| Compound | Functional | Remark | Optical relative permittivity ε_opt | Static permittivity εs |
|---|---|---|---|---|
| amorphous Ge11Se81S8 | r2SCAN+rVV10 | a learned potential made the glass | 6.48 | 7.82 |
| amorphous Ga40Sn36Zn24 oxide | r2SCAN+rVV10 | a learned potential made the glass | 4.03 | 13.5 |
| amorphous Hf10Te90 oxide | r2SCAN+rVV10 | a learned potential made the glass | 4.54 | 19.5 |
| amorphous zinc hafnium magnesium oxide (Hf/(Zn+Hf+Mg) = 0.25, Mg/(Zn+Hf+Mg) = 0.25) | r2SCAN+rVV10 | a learned potential made the glass | 3.84 | 14.1 |
| amorphous tantalum titanium lanthanum oxide (Ti/(Ta+Ti+La) = 0.26, La/(Ta+Ti+La) = 0.13) | r2SCAN+rVV10 | a learned potential made the glass | 4.43 | 21.2 |
| amorphous zirconium lanthanum hafnium oxide (La/(Zr+La+Hf) = 0.3, Hf/(Zr+La+Hf) = 0.2) | r2SCAN+rVV10 | a learned potential made the glass | 4.49 | 25.9 |
| a-SiAlON (27.9 at.% Si, 8.8 at.% Al, 51.9 at.% O and 11.4 at.% N) | r2SCAN+rVV10 | a learned potential made the glass | 2.57 | 5.54 |
| amorphous Sb50Se50 | r2SCAN+rVV10 | a learned potential made the glass | 13.8 | 30.5 |
| amorphous hafnium scandium oxide (Sc/(Hf+Sc) = 0.49) | r2SCAN+rVV10 | a learned potential made the glass | 4.39 | 20.5 |
| amorphous silicon boron titanium oxide (B/(Si+B+Ti) = 0.33, Ti/(Si+B+Ti) = 0.09) | r2SCAN+rVV10 | a learned potential made the glass | 2.30 | 4.12 |
| a-Se-In-S-Ge (20 at.% In, 16 at.% S and 14 at.% Ge, balance Se) | r2SCAN+rVV10 | a learned potential made the glass | 6.98 | 13.5 |
| a-HfAlON (20.3 at.% Hf, 18 at.% Al, 49.3 at.% O and 12.3 at.% N) | r2SCAN+rVV10 | a learned potential made the glass | 4.26 | 17.3 |
| amorphous silicon zirconium boron oxide (Zr/(Si+Zr+B) = 0.24, B/(Si+Zr+B) = 0.07) | r2SCAN+rVV10 | a learned potential made the glass; the cells have voids | 2.54 | 5.89 |
| amorphous Ta46Ti38Ge16 oxide | r2SCAN+rVV10 | a learned potential made the glass | 4.38 | 18.7 |
| glassy Zr0.84Hf0.1La0.06O1.74N0.15 | r2SCAN+rVV10 | a learned potential made the glass | 4.87 | 24.9 |
| a-Se-Ge (38 at.% Ge, balance Se) | r2SCAN+rVV10 | a learned potential made the glass | 7.42 | 12.6 |
| a-ITZO (Sn:In:Zn = 50:25:25) | r2SCAN+rVV10 | a learned potential made the glass | 4.34 | 16.2 |
| amorphous Sb49Te32S19 | r2SCAN+rVV10 | a learned potential made the glass | 17.9 | 49.8 |
| amorphous Nb19Ti12Ta6Te63 oxide | r2SCAN+rVV10 | a learned potential made the glass | 4.73 | 27.6 |
| a-SiAlON (36.3 at.% Si, 1.9 at.% Al, 34.6 at.% O and 27.2 at.% N) | r2SCAN+rVV10 | a learned potential made the glass | 3.00 | 5.90 |
| amorphous zirconium lanthanum silicon hafnium oxide (La/(Zr+La+Si+Hf) = 0.26, Si/(Zr+La+Si+Hf) = 0.26, Hf/(Zr+La+Si+Hf) = 0.12) | r2SCAN+rVV10 | a learned potential made the glass | 3.91 | 18.9 |
| amorphous Hf58Mg42 oxide | r2SCAN+rVV10 | a learned potential made the glass | 3.84 | 17.5 |
| amorphous Hf54Si24Ti11Zr11 oxide | r2SCAN+rVV10 | a learned potential made the glass | 4.00 | 15.8 |
| amorphous zirconium scandium oxide (Zr0.82Sc0.18O1.91) | r2SCAN+rVV10 | a learned potential made the glass | 4.73 | 24.4 |